{"formula": "Ga6PdLi", "sg": "P4/mmm, No. 123", "xc": "DFT-PBE", "theoretical density [g/cm³]": 5.845, "average nearest-neighbor distance ⟨dNN⟩ [Å]": 2.630, "lattice constant a [Å]": 4.085, "c [Å]": 9.054, "mean Li-site bond distance (CN = 16) [Å]": 3.351}
{"formula": "Sn2SSe", "sg": "R-3m, No. 166", "xc": "DFT (LDA)", "theoretical density [g/cm³]": 5.932, "average nearest-neighbor distance ⟨dNN⟩ [Å]": 2.880, "lattice constant a [Å]": 4.104, "c [Å]": 20.06, "mean Sn-site bond distance (CN = 6) [Å]": 2.900}
{"formula": "MoTiN2", "sg": "P63/mmc, No. 194", "xc": "DFT (LDA)", "theoretical density [g/cm³]": 7.526, "average nearest-neighbor distance ⟨dNN⟩ [Å]": 2.127, "lattice constant a [Å]": 2.821, "c [Å]": 11.00}
{"formula": "In2Au", "sg": "Fm-3m, No. 225", "case": "biaxial ε∥ = +0.5%, (001) plane", "xc": "DFT-PBEsol", "theoretical density [g/cm³]": 10.16, "average nearest-neighbor distance ⟨dNN⟩ [Å]": 2.829, "d_min(Au–first shell) [Å]": 2.829, "distance from Au to its farthest first-shell neighbor [Å]": 2.829, "out-of-plane strain normal to (001) [%]": -0.516, "experiment": "unstrained In2Au (Fm-3m): density = 10.3 g/cm³"}
{"formula": "Sn3GeO8", "sg": "Pmm2, No. 25", "xc": "DFT-PBEsol", "theoretical density [g/cm³]": 6.682, "average nearest-neighbor distance ⟨dNN⟩ [Å]": 1.982, "lattice constant a [Å]": 6.633, "b [Å]": 6.648, "c [Å]": 6.275}
{"formula": "Lu3ZrTe4", "sg": "Pm-3m", "xc": "DFT-r2SCAN", "theoretical density [g/cm³]": 8.722, "average nearest-neighbor distance ⟨dNN⟩ [Å]": 2.993, "lattice constant a [Å]": 5.986, "mean Te-site bond distance (CN = 6) [Å]": 2.993}
{"formula": "tin dibromide (SnBr2)", "sg": "P-3m1, No. 164", "xc": "rev-vdW-DF2", "theoretical density [g/cm³]": 4.532, "average nearest-neighbor distance ⟨dNN⟩ [Å]": 3.013, "lattice constant a [Å]": 4.322, "c [Å]": 6.307, "mean Sn-site bond distance (CN = 6) [Å]": 3.013, "experiment": "SnBr2 (Pnma): density = 4.923 g/cm³"}
{"formula": "WRuTiN3", "sg": "Pm, No. 6", "xc": "DFT-r2SCAN", "theoretical density [g/cm³]": 10.17, "average nearest-neighbor distance ⟨dNN⟩ [Å]": 2.055, "lattice constant a [Å]": 5.630, "b [Å]": 2.861, "c [Å]": 7.680, "∠(a, c) of the conventional cell [deg]": 98.47}
{"formula": "GeBi2Sb2Se7", "sg": "P3m1, No. 156", "xc": "rev-vdW-DF2", "theoretical density [g/cm³]": 6.578, "average nearest-neighbor distance ⟨dNN⟩ [Å]": 2.858, "lattice constant a [Å]": 4.094, "c [Å]": 22.38, "average distance from the Se site to the atoms in its nearest-neighbour shell [Å]": 2.927}
{"formula": "In2NP", "sg": "R3m", "xc": "DFT-PBEsol", "theoretical density [g/cm³]": 5.682, "average nearest-neighbor distance ⟨dNN⟩ [Å]": 2.262, "lattice constant a [Å]": 3.812, "c [Å]": 19.13, "average distance from the In site to the atoms in its nearest-neighbour shell [Å]": 2.306}
{"formula": "MoReS4", "sg": "P-6m2", "xc": "PBE+D3(BJ)", "theoretical density [g/cm³]": 6.676, "average nearest-neighbor distance ⟨dNN⟩ [Å]": 2.398, "lattice constant a [Å]": 3.142, "c [Å]": 11.94, "mean S-site bond distance (CN = 3) [Å]": 2.398}
{"formula": "cubic VSrO3", "xc": "DFT-PBEsol", "theoretical density [g/cm³]": 5.579, "average nearest-neighbor distance ⟨dNN⟩ [Å]": 2.066, "lattice constant a [Å]": 3.815, "mean V-site bond distance (CN = 6) [Å]": 1.907, "experiment": "a = 3.841 Å (perovskite, powder diffraction)"}